Computed values

HfSbCl (#156), freestanding sheet, 1L; PBE+D3(BJ) (remark: doubtful); work function: 3.90 eV
NiPdPtFe (#47), Co replacing Pt, 12.5% Co doping; PBEsol; density of states within about 0.4 eV of the Fermi level: 0.916 states/eV per atom; spin polarisation near the Fermi level: -49.09 %; net spin moment of the cell: 37.99 μB; largest spin moment on one atom: 3.102 μB